DFT results

ordered ZnSe$_{0.2}$Te$_{0.8}$ in Cm, #8, (010) face, 4.2 Å film
functional: DFT (r2SCAN)
ionization energy: 5.7 eV